{"formula": "LaScZn2Ga2", "sg": "P-3m1", "xc": "r2SCAN", "formation energy [eV atom⁻¹]": -0.63}
{"formula": "MnSnF6", "sg": "P312", "xc": "r²SCAN+U", "magnetic moment per atom [μ_B/atom]": 0.00}
{"formula": "Br6CsCuTc", "sg": "P312", "xc": "HSE06", "calculated bandgap [eV]": 1.44}
{"formula": "CsP2S4ScSe3", "sg": "C2", "xc": "r²SCAN+rVV10", "calculated bandgap [eV]": 1.99}
{"formula": "AlCaRh", "sg": "Pbcm", "xc": "r2SCAN", "reflectivity (450 nm) [%]": 48, "reflectivity (550 nm) [%]": 53, "reflectivity (633 nm) [%]": 55, "reflectivity (650 nm) [%]": 56}
{"formula": "BrCsF4", "sg": "Immm", "xc": "r2SCAN", "electron effective mass along c [mₑ]": 4.8, "electron effective mass along the a axis [mₑ]": 6.2, "electron effective mass along b [mₑ]": 8.0}
{"formula": "Au2Cu9Pd", "sg": "P4/mmm", "xc": "r2SCAN", "ε_2 at 3 eV excluding the intraband (Drude) term": 8.1, "ε_2 at 5 eV excluding the intraband (Drude) term": 5.3}
{"formula": "ErFO3Se", "sg": "P21/c", "xc": "r2SCAN", "single-crystal elastic constant C44 [GPa]": 46.5, "single-crystal elastic constant C55 [GPa]": 36.1, "single-crystal elastic constant C66 [GPa]": 46.3, "single-crystal elastic constant C15 [GPa]": -8.7, "single-crystal elastic constant C25 [GPa]": -13.8, "single-crystal elastic constant C35 [GPa]": -12.1}
{"formula": "Ni5SiB", "sg": "P4/mmm", "xc": "r2SCAN", "CIELAB lightness": 82, "CIELAB a*": -2, "yellowness (b*)": 3, "chroma in the CIE L*a*b* colour space": 3}
{"formula": "MgPd6Ag3", "sg": "P21/m", "xc": "r2SCAN", "EFG V_zz (Mg) [×10²¹ V/m²]": 0.29, "η of the EFG at Mg": 1, "magnitude of the Mg quadrupole coupling constant [MHz]": 1.41, "frequency of the uppermost Mg NQR line [MHz]": 0.375}
{"formula": "Ba2BiSe6U", "sg": "P21/c", "xc": "r²SCAN+rVV10", "magnetic moment per atom [μ_B/atom]": 0.00}
{"formula": "AgAuBaMg2", "sg": "I4mm", "xc": "r2SCAN", "calculated bandgap [eV]": 0.00}
{"formula": "CuMg4Rh", "sg": "I422", "xc": "r2SCAN", "avg. Bader charge (Mg) [e]": 1.39, "avg. Bader charge (Rh) [e]": -3.67, "avg. Bader charge (Cu) [e]": -1.88}
{"formula": "AsMnSe4", "sg": "C2/m", "xc": "r²SCAN+rVV10", "single-crystal elastic constant C46 [GPa]": -5.0}
{"formula": "CaAuAl6", "sg": "P4/mmm", "xc": "r2SCAN", "Fermi-level density of states [per eV per atom]": 0.15}
{"formula": "Br6CsGaZr", "sg": "P-31c", "xc": "r²SCAN+rVV10", "mean atomic volume [Å³ per atom]": 40.3}